Calculated properties

compound & symmetry & case & functional & result \\
\hline
layered perovskite Li$_2$SrTa$_2$O$_7$ & I4/mmm & +3% strain along [001], no Poisson relaxation & PET-OMAD-S+D3(BJ) (machine-learned potential) & strain energy 2.983 meV per atom; uniaxial stress σ (positive in tension) 2.791 GPa \\
Pb$_2$ZrTiO$_6$ & Pmm2 & -2.4% (010) biaxial strain & PET-MAD-S 1.6 (machine-learned potential) & strain energy 10.77 meV per atom; mean in-plane stress (negative in compression) -5.549 GPa \\
CdZn$_7$S$_6$Te$_2$ & P3m1 & under biaxial strain of +1.5% in the (11$\bar{2}$0) plane, other dimensions fixed & PBEsol & strain energy 4.163 meV per atom; mean in-plane stress (negative in compression) 2.155 GPa \\
Al$_5$Ga$_3$Te$_4$Se$_4$ & - & 2D sheet, biaxial in-plane strain ε = +1.6% & PBEsol & strain energy 3.740 meV per atom; average in-plane stress σ$_{2D}$ (+ tensile, − compressive) 1.212 N/m \\
AlGaHfMoO8 & Cm & -2.4% biaxial strain in the (010) plane & r2SCAN & strain energy 16.78 meV per atom; mean in-plane stress (negative in compression) -9.289 GPa \\
GeSiO4 & P-421m & -2.4% biaxial strain in the (100) plane & rigid-ion Morse (force field) & strain energy 19.33 meV per atom; mean in-plane stress (negative in compression) -14.88 GPa \\
zinc-blende CdS & - & +3% strain along [001], no Poisson relaxation & r2SCAN & strain energy 4.392 meV per atom; uniaxial stress σ (positive in tension) 2.131 GPa \\
CuPt-ordered Ga$_2$PAs & - & [0001] axis strained uniaxially by +1.5% & PBE & strain energy 1.903 meV per atom; uniaxial stress σ (positive in tension) 1.974 GPa \\
alpha-LiGaO2 & R-3m & -1.5% uniaxial strain along [0001], other dimensions held & PET-OMat-S (machine-learned potential) & strain energy 1.462 meV per atom; uniaxial stress σ (positive in tension) -3.370 GPa \\
V$_6$Cu$_2$CO & P4/mmm & +1.5% (001) biaxial strain & PET-OMAD-S (machine-learned potential) & strain energy 6.432 meV per atom; mean in-plane stress (negative in compression) 5.802 GPa \\
B2 CuZr & - & [110] axis strained uniaxially by +1% & EAM (force field) & strain energy 0.839 meV per atom; uniaxial stress σ (positive in tension) 1.587 GPa \\
Pb$_3$S$_2$Se & I4/mmm & +1% (001) biaxial strain & PBEsol & strain energy 2.397 meV per atom; mean in-plane stress (negative in compression) 1.457 GPa \\
Ge$_3$Sn & C2/m & sheared by +4.5% between the [001] and [010] axes & MACE-MPA-0 (machine-learned potential) & strain energy 4.352 meV per atom; stress in shear 1.167 GPa \\
GeSi3 & R3m & +4.5% biaxial strain in the (0001) plane & GFN1-xTB (tight binding) & strain energy 42.21 meV per atom; mean in-plane stress (negative in compression) 5.897 GPa \\
CoAgCu$_6$ & P4/mmm & -3% (001) biaxial strain & EAM (force field) & strain energy 8.106 meV per atom; mean in-plane stress (negative in compression) -3.924 GPa \\
La$_5$Sn$_3$ & P6$_3$/mcm & under biaxial strain of +3% in the (10$\bar{1}$0) plane, other dimensions fixed & MACE-MPA-0 (machine-learned potential) & strain energy 14.85 meV per atom; mean in-plane stress (negative in compression) 2.291 GPa \\